BiFe2AlO6 (No. 146), biaxially strained by -0.8% in the (0001) plane
functional: SCAN
directionally averaged hole effective mass (harmonic mean): 1.401 m₀
largest atomic spin magnetic moment: 3.978 Bohr magnetons

SrCaMoWO8 (No. 82), biaxially strained by +3% in the (001) plane
functional: PBE
remark: doubtful
directionally averaged hole effective mass (harmonic mean): 2.829 m₀

GaAlAs2 (P3m1), at 1 GPa
functional: MS2
directionally averaged hole effective mass (harmonic mean): 0.200 m₀

InAl5N6 (No. 8), biaxially strained by +1.2% in the (100) plane
functional: vdW-DF-cx
remark: doubtful
directionally averaged hole effective mass (harmonic mean): 0.965 m₀

GeSc2Se2Te2 (No. 119), biaxially strained by +2% in the (001) plane
functional: PBE
remark: doubtful
directionally averaged hole effective mass (harmonic mean): 0.327 m₀

zirconium chloride (No. 13), shear strain of +1.5% between the [010] and [001] directions
functional: PBE+D3(BJ)
remark: doubtful
directionally averaged hole effective mass (harmonic mean): 1.855 m₀

AlTaC2 (No. 186)
functional: r²SCAN
directionally averaged hole effective mass (harmonic mean): 0.699 m₀

YScSi2O7 (C2), +3.6% biaxial strain in the (001) plane
functional: r2SCAN+D3(BJ)-ATM
directionally averaged hole effective mass (harmonic mean): 2.127 m₀

Al7P4As2Sb (No. 8)
functional: r²SCAN
directionally averaged hole effective mass (harmonic mean): 0.361 m₀

silicon(IV) oxide (No. 9), -4.5% uniaxial strain parallel to [100]
functional: PBE+D3
remark: doubtful
directionally averaged hole effective mass (harmonic mean): 3.443 m₀

PbFe2SnO6 (No. 146)
functional: PW91
directionally averaged hole effective mass (harmonic mean): 1.690 m₀
largest atomic spin magnetic moment: 3.778 Bohr magnetons

ZnSnO2 (No. 99)
functional: PBE+D3(BJ)
remark: doubtful
directionally averaged hole effective mass (harmonic mean): 0.999 m₀

CdHgZr2S6 (No. 155), biaxially strained by -1.6% in the (0001) plane
functional: PBEsol
remark: doubtful
directionally averaged hole effective mass (harmonic mean): 0.583 m₀

Pb2SnTiO6 (No. 123)
functional: PBEsol
directionally averaged hole effective mass (harmonic mean): 0.462 m₀

InSbSe3 (No. 160), biaxially strained by +1.5% in the (0001) plane
functional: LDA
directionally averaged hole effective mass (harmonic mean): 0.276 m₀
E(ε) − E(0): 3.206 meV per atom
mean in-plane stress σ∥ (positive = tensile): 1.387 GPa

germanium(II) selenide, two-dimensional structure, under an in-plane biaxial strain of +3%
functional: WC
directionally averaged hole effective mass (harmonic mean): 0.390 m₀

Pb2HfTiO6 (P4/mmm)
functional: PBEsol
directionally averaged hole effective mass (harmonic mean): 0.425 m₀

InGaAl2S5O (No. 1)
functional: r²SCAN
remark: doubtful
directionally averaged hole effective mass (harmonic mean): 1.071 m₀

InGa3Se3S (No. 156), under 3 GPa
functional: LDA+SOC
directionally averaged hole effective mass (harmonic mean): 0.216 m₀

rock salt caesium fluoride (No. 225), under 1 GPa
functional: PBEsol
directionally averaged hole effective mass (harmonic mean): 1.702 m₀

Ge3Si3N8 (No. 9)
functional: PBE
remark: doubtful
directionally averaged hole effective mass (harmonic mean): 1.393 m₀

SnGeSi4O12 (No. 5), biaxially strained by +1% in the (001) plane
functional: revPBE+D3
directionally averaged hole effective mass (harmonic mean): 3.175 m₀

CsRbClI (No. 99), -3.6% biaxial strain parallel to (001), zero out-of-plane strain
functional: PBEsol
remark: doubtful
directionally averaged hole effective mass (harmonic mean): 1.059 m₀

NaLaTi2O6 (Amm2), -2.4% biaxial strain in the (010) plane
functional: PBE
remark: doubtful
directionally averaged hole effective mass (harmonic mean): 1.232 m₀